{"compound": "surface reaction cyclo[CH2CH2CH2CH2CH2](ads) → cyclo[CH2CH2CH2CH2CH](ads) + H(ads) on Ru(10-15)", "method": "rev-vdW-DF2", "remark": "not checked against measurements", "reaction energy for separately adsorbed reactants and products [eV]": -0.57}
{"compound": "the reaction HF* + O* → OH* + F* on Mo(110) precovered with 6.2 O per nm²", "system": "1.12 nm² cell", "method": "optB88-vdW//rev-vdW-DF2", "remark": "not checked against measurements", "reaction energy for separately adsorbed reactants and products [eV]": -0.66}
{"compound": "AlHBr(ads) → AlH(ads) + Br(ads) on the W(110) surface", "method": "optB88-vdW//rev-vdW-DF2", "remark": "this method puts whole depositions too far uphill", "reaction energy for separately adsorbed reactants and products [eV]": -0.09}
{"compound": "hydroxylated monoclinic HfO2(-111), with 2.3 terminal OH and 2.3 bridging OH per nm²", "system": "reaction O-H* + O-Hf(NEtMe)3* → (O)2Hf(NEtMe)2* + HNEtMe (later ligand exchange; following O-H* + Hf(NEtMe)4 → O-Hf(NEtMe)3* + HNEtMe; the grafted Hf is bonded to two O of the surface), 1.31 nm² cell", "method": "rev-vdW-DF2//r2SCAN+rVV10", "remark": "not checked against measurements", "energy of reaction to the separated products [eV]": 1.32, "best-site reaction energy, products separated [eV]": 0.78, "energy change of reaction up to the adsorbed products [eV]": 0.56, "energy of desorption of the gaseous product [eV]": 0.76}
{"compound": "splitting of surface-bound SiClN(C(CH3)(NCH(CH3)2))(CH(CH3)2) into surface-bound SiCl and N,N'-diisopropylacetamidinate fragments on the Si-terminated (111) face of CoSi2", "system": "iPr-amd: N,N'-diisopropylacetamidinate", "method": "rev-vdW-DF2", "remark": "not checked against measurements", "reaction energy for separately adsorbed reactants and products [eV]": 0.09}
{"compound": "bare TiN(100)", "system": "reaction Ru(chd)(CO)3 → Ru(chd)(CO)2* + CO* (Ru(chd)(CO)3 = tricarbonyl(1,3-cyclohexadiene)ruthenium) at a full inhibitor layer of acetic acid (bound by AcOH → C2H3O2* + ½ H2; 5.6 per nm²), less one molecule per cell,, 1.78 nm² cell", "method": "r2SCAN+rVV10", "remark": "not checked against measurements; its electronic state is in doubt", "reaction energy from the separated reactants to the adsorbed products [eV]": -0.26}
{"compound": "CH3N(CH3)CH2C(CH2)O* + O* → CH3N(CH2)CH2C(CH2)O* + OH* step on the (111) surface of Cu", "method": "rev-vdW-DF2", "remark": "not checked against measurements", "reaction energy for separately adsorbed reactants and products [eV]": 0.16}
{"compound": "decomposition of surface-bound H2 to 2 surface-bound hydrogen atoms on the Ir(111) facet", "method": "r2SCAN+rVV10//rev-vdW-DF2", "remark": "not checked against measurements", "reaction energy for separately adsorbed reactants and products [eV]": -1.18}
{"compound": "amorphous SiO2 with 4.1×10¹⁴ OH/cm²", "system": "reaction [C4H12NSi]* + Mo(PhEt)2 → [C4H12NSi]Mo(PhEt)* + PhEt (Mo(PhEt)2 = bis(ethylbenzene)molybdenum) at a full inhibitor layer of bis(dimethylamino)dimethylsilane (bound by SiMe2(NMe2)2 + H* → SiC4H12N* + C2H7N; 2.1 per nm²), less one molecule per cell,, cell footprint 1.45 nm²", "method": "r2SCAN+rVV10", "remark": "not checked against measurements; one patch of a glass that a learned potential made; the reference layer relaxed to a lower form; the slab has a lower form", "reaction energy from the separated reactants to the adsorbed products [eV]": 1.12, "net reaction energy with reactants and products at infinite separation [eV]": 1.64}
{"compound": "the reaction CH3OH* → CH2OH* + H* on Al-terminated γ-TiAl(110)", "method": "RPBE//rev-vdW-DF2", "remark": "not checked against measurements", "reaction energy for separately adsorbed reactants and products [eV]": 0.26}
{"compound": "CHCHCCH(ads) → CHCHC(ads) + CH(ads) on Rh(211)", "method": "rev-vdW-DF2", "remark": "not checked against measurements", "reaction energy for separately adsorbed reactants and products [eV]": -0.59}
{"compound": "model native oxide of Mo: a-MoO3, 4.1 OH nm⁻²", "system": "reaction O-H* + MoCp2H2 → O-MoH(C5H5)2* + H2 (MoCp2H2 = bis(cyclopentadienyl)dihydridomolybdenum), cell footprint 1.46 nm²", "method": "HSE06-D3(BJ)//r2SCAN+rVV10", "remark": "not checked against measurements; one patch of a glass that a learned potential made", "net reaction energy with reactants and products at infinite separation [eV]": -1.50}
{"compound": "C2H2(ads) → CHC(ads) + H(ads) on the Ni(111) surface", "method": "RPBE//rev-vdW-DF2", "remark": "not checked against measurements", "reaction energy for separately adsorbed reactants and products [eV]": 0.39}
{"compound": "reaction Ru(acac)(CO)* → Ru(CO)* + acac* on Al-terminated RuAl(100)", "system": "acac: acetylacetonate", "method": "rev-vdW-DF2", "remark": "this method puts whole depositions too far uphill", "reaction energy for separately adsorbed reactants and products [eV]": 0.42}
{"compound": "CH2NH2* → CH2* + NH2* on the Si-terminated TiSi(210) surface (b < c < a)", "method": "rev-vdW-DF2", "remark": "not checked against measurements", "reaction energy for separately adsorbed reactants and products [eV]": -0.60}
{"compound": "clean Si(001)-2×1", "system": "reaction Sn (second layer) + Si (top layer) → Sn (top layer) + Si (second layer) (direct exchange between the top two layers; the two bonded atoms swap places directly, with no adatom or vacancy to help), 2.36 nm² cell", "method": "r2SCAN+rVV10", "remark": "not checked against measurements; a bare dimer is flat rather than buckled in some state", "reaction energy (negative = exothermic) [eV]": -0.45, "best-site reaction energy to the product, among the sites sampled [eV]": -0.70}